Crystal, System, Functional, Remark, Result
amorphous In-Zn oxide (In:Zn = 1:3), "O vacancy (charge +1; the missing O was bonded to 2 In and 1 Zn; nearest metals Zn at 1.8 Å, In at 2.2 Å, In at 2.3 Å, Zn at 3.2 Å and Zn at 3.3 Å)", LAK on r2SCAN geometries, not checked against measurements; a learned potential made the glass; it may ionize in a larger cell; this form is never the stable one in HSE06, "standard deviation of the whole ESR pattern from In, Ga and H hyperfine splittings 380.1 mT; standard deviation of the whole ESR pattern from In, Ga and H hyperfine splittings (without the nucleus that adds most) 22.0 mT; participation ratio of the spin (as a share of a cell of about 150 atoms) 0.053"
a-In-Ga-O (cation ratio In:Ga = 1:2), "O vacancy holding one H (charge 0; as H on metal; the missing O was bonded to 2 Ga; nearest metals Ga at 1.6 Å, Ga at 1.9 Å, Ga at 2.6 Å, In at 3.2 Å and Ga at 3.5 Å)", r2SCAN meta-GGA, not checked against measurements; a learned potential made the glass; it may ionize in a larger cell; this form is never the stable one in HSE06, "standard deviation of the whole ESR pattern from In, Ga and H hyperfine splittings 150.4 mT; standard deviation of the whole ESR pattern from In, Ga and H hyperfine splittings (without the nucleus that adds most) 14.2 mT; participation ratio of the spin (as a share of a cell of about 180 atoms) 0.022"
amorphous InGaZnO4 generated with a cooling rate of 3 K/ps, "O vacancy (charge +1; the missing O was bonded to 1 In, 1 Ga and 2 Zn; nearest metals Zn at 1.9 Å, Ga at 2.0 Å, In at 2.5 Å, Zn at 2.9 Å and Ga at 3.7 Å)", r2SCAN meta-GGA, not checked against measurements; a learned potential made the glass; this form is never the stable one in HSE06, "standard deviation of the whole ESR pattern from In, Ga and H hyperfine splittings 122.2 mT; standard deviation of the whole ESR pattern from In, Ga and H hyperfine splittings (without the nucleus that adds most) 17.3 mT; participation ratio of the spin (as a share of a cell of about 170 atoms) 0.031"
amorphous In-Ga-Zn-O (In:Ga:Zn = 10:1:1), "O vacancy holding one H (charge 0; as H on metal; the missing O was bonded to 3 In; nearest metals In at 2.1 Å, In at 2.1 Å, In at 3.1 Å, In at 3.7 Å and Ga at 3.7 Å)", HSE06 on r2SCAN geometries, not checked against measurements; a learned potential made the glass; it may ionize in a larger cell; this form is never the stable one in HSE06, "standard deviation of the whole ESR pattern from In, Ga and H hyperfine splittings 553.5 mT; standard deviation of the whole ESR pattern from In, Ga and H hyperfine splittings (without the nucleus that adds most) 55.0 mT; participation ratio of the spin (as a share of a cell of about 180 atoms) 0.033"
amorphous Ga2O3 (a-Ga2O3), "O vacancy holding one H (charge 0; as H on metal; the missing O was bonded to 3 Ga; nearest metals Ga at 1.8 Å, Ga at 2.2 Å, Ga at 2.2 Å, Ga at 3.0 Å and Ga at 3.2 Å)", r2SCAN meta-GGA, not checked against measurements; a learned potential made the glass; this form is never the stable one in HSE06, "standard deviation of the whole ESR pattern from In, Ga and H hyperfine splittings 168.3 mT; standard deviation of the whole ESR pattern from In, Ga and H hyperfine splittings (without the nucleus that adds most) 51.4 mT; participation ratio of the spin (as a share of a cell of about 180 atoms) 0.023"
amorphous In-Ga-Zn-O (In:Ga:Zn = 2:1:3), "O vacancy (charge +1; the missing O was bonded to 2 In, 1 Ga and 1 Zn; nearest metals Ga at 1.8 Å, In at 2.3 Å, In at 2.4 Å, Zn at 2.5 Å and Ga at 3.2 Å)", HSE06 on r2SCAN geometries, not checked against measurements; a learned potential made the glass; it may ionize in a larger cell; this form is never the stable one in HSE06, "standard deviation of the whole ESR pattern from In, Ga and H hyperfine splittings 76.0 mT; standard deviation of the whole ESR pattern from In, Ga and H hyperfine splittings (without the nucleus that adds most) 62.3 mT; participation ratio of the spin (as a share of a cell of about 160 atoms) 0.083"
amorphous In-Zn oxide (In:Zn = 1:1), "interstitial H (charge 0; as H on metal; nearest metals Zn at 1.7 Å, Zn at 1.8 Å, In at 3.0 Å, In at 3.1 Å and Zn at 3.2 Å)", r2SCAN meta-GGA, not checked against measurements; a learned potential made the glass; the structure isn't a minimum in HSE06; this form is never the stable one in HSE06, "standard deviation of the whole ESR pattern from In, Ga and H hyperfine splittings 14.9 mT; standard deviation of the whole ESR pattern from In, Ga and H hyperfine splittings (without the nucleus that adds most) 8.4 mT; participation ratio of the spin (as a share of a cell of about 160 atoms) 0.051"
amorphous In-Ga-Zn-O (In:Ga:Zn = 1:1:2), "O vacancy holding one H (charge 0; as H on metal; the missing O was bonded to 3 In and 1 Zn; nearest metals Zn at 1.9 Å, In at 2.2 Å, In at 2.8 Å, In at 3.4 Å and Zn at 3.8 Å)", HSE06 on r2SCAN geometries, not checked against measurements; a learned potential made the glass; this form is never the stable one in HSE06, "standard deviation of the whole ESR pattern from In, Ga and H hyperfine splittings 414.7 mT; standard deviation of the whole ESR pattern from In, Ga and H hyperfine splittings (without the nucleus that adds most) 29.6 mT; participation ratio of the spin (as a share of a cell of about 160 atoms) 0.038"
a-Ga-Zn-O (cation ratio Ga:Zn = 5:1), "O vacancy holding one H (charge 0; as H on metal; the missing O was bonded to 3 Ga; nearest metals Ga at 1.5 Å, Ga at 1.8 Å, Ga at 2.1 Å, Ga at 3.2 Å and Ga at 3.7 Å)", LAK on r2SCAN geometries, not checked against measurements; a learned potential made the glass; this form is never the stable one in HSE06, "standard deviation of the whole ESR pattern from In, Ga and H hyperfine splittings 72.7 mT; standard deviation of the whole ESR pattern from In, Ga and H hyperfine splittings (without the nucleus that adds most) 30.4 mT; participation ratio of the spin (as a share of a cell of about 170 atoms) 0.044"
a-Ga-Zn-O (cation ratio Ga:Zn = 2:1), "O vacancy (charge +1; the missing O was bonded to 2 Ga and 1 Zn; nearest metals Ga at 1.8 Å, Zn at 2.4 Å, Ga at 3.0 Å, Ga at 3.1 Å and Ga at 3.2 Å)", HSE06 on r2SCAN geometries, not checked against measurements; a learned potential made the glass; this form is never the stable one in HSE06, "standard deviation of the whole ESR pattern from In, Ga and H hyperfine splittings 137.9 mT; standard deviation of the whole ESR pattern from In, Ga and H hyperfine splittings (without the nucleus that adds most) 2.9 mT; participation ratio of the spin (as a share of a cell of about 170 atoms) 0.018"
amorphous In-Ga-Zn-O (In:Ga:Zn = 2:3:1), "O vacancy holding one H (charge 0; as H on metal; the missing O was bonded to 1 In, 1 Ga and 1 Zn; nearest metals In at 1.9 Å, Zn at 2.1 Å, Ga at 2.3 Å, In at 3.3 Å and In at 3.4 Å)", r2SCAN meta-GGA, not checked against measurements; a learned potential made the glass; it may ionize in a larger cell; this form is never the stable one in HSE06, "standard deviation of the whole ESR pattern from In, Ga and H hyperfine splittings 139.7 mT; standard deviation of the whole ESR pattern from In, Ga and H hyperfine splittings (without the nucleus that adds most) 35.9 mT; participation ratio of the spin (as a share of a cell of about 170 atoms) 0.024"
a-Ga-Zn-O (cation ratio Ga:Zn = 1:1), "O vacancy (charge +1; the missing O was bonded to 2 Ga and 1 Zn; nearest metals Zn at 1.5 Å, Ga at 1.8 Å, Ga at 3.0 Å, Ga at 3.1 Å and Ga at 3.3 Å)", HSE06 on r2SCAN geometries, not checked against measurements; a learned potential made the glass; this form is never the stable one in HSE06, "standard deviation of the whole ESR pattern from In, Ga and H hyperfine splittings 92.9 mT; standard deviation of the whole ESR pattern from In, Ga and H hyperfine splittings (without the nucleus that adds most) 2.4 mT; participation ratio of the spin (as a share of a cell of about 160 atoms) 0.034"
a-In-Zn-O (cation ratio In:Zn = 2:1), "O vacancy (charge +1; the missing O was bonded to 3 In; nearest metals In at 1.9 Å, In at 2.1 Å, In at 2.2 Å, Zn at 3.5 Å and Zn at 3.6 Å)", HSE06 on r2SCAN geometries, not checked against measurements; a learned potential made the glass; the structure isn't a minimum in HSE06; it may ionize in a larger cell; this form is never the stable one in HSE06, "standard deviation of the whole ESR pattern from In, Ga and H hyperfine splittings 232.9 mT; standard deviation of the whole ESR pattern from In, Ga and H hyperfine splittings (without the nucleus that adds most) 69.7 mT; participation ratio of the spin (as a share of a cell of about 170 atoms) 0.067"
amorphous In-Ga-Zn-O (In:Ga:Zn = 1:3:6), "O vacancy holding one H (charge 0; as H on metal; the missing O was bonded to 2 Ga and 2 Zn; nearest metals Zn at 1.8 Å, Zn at 2.2 Å, Ga at 2.7 Å, Ga at 3.1 Å and Ga at 3.4 Å)", LAK on r2SCAN geometries, not checked against measurements; a learned potential made the glass; this form is never the stable one in HSE06, "standard deviation of the whole ESR pattern from In, Ga and H hyperfine splittings 92.0 mT; standard deviation of the whole ESR pattern from In, Ga and H hyperfine splittings (without the nucleus that adds most) 3.9 mT; participation ratio of the spin (as a share of a cell of about 150 atoms) 0.042"
amorphous In-Ga-Zn oxide (In:Ga:Zn = 1:2:1), "O vacancy holding one H (charge 0; as H on metal; the missing O was bonded to 1 In and 2 Ga; nearest metals Ga at 1.9 Å, Ga at 1.9 Å, Zn at 3.0 Å, Ga at 3.1 Å and Ga at 3.2 Å)", r2SCAN meta-GGA, not checked against measurements; a learned potential made the glass; this form is never the stable one in HSE06, "standard deviation of the whole ESR pattern from In, Ga and H hyperfine splittings 538.9 mT; standard deviation of the whole ESR pattern from In, Ga and H hyperfine splittings (without the nucleus that adds most) 45.7 mT; participation ratio of the spin (as a share of a cell of about 170 atoms) 0.039"
a-In-Ga-O (cation ratio In:Ga = 1:1), "O vacancy (charge +1; the missing O was bonded to 2 In and 1 Ga; nearest metals Ga at 2.0 Å, In at 2.1 Å, In at 2.2 Å, Ga at 3.7 Å and In at 3.7 Å)", LAK on r2SCAN geometries, not checked against measurements; a learned potential made the glass; this form is never the stable one in HSE06, "standard deviation of the whole ESR pattern from In, Ga and H hyperfine splittings 101.5 mT; standard deviation of the whole ESR pattern from In, Ga and H hyperfine splittings (without the nucleus that adds most) 54.9 mT; participation ratio of the spin (as a share of a cell of about 180 atoms) 0.070"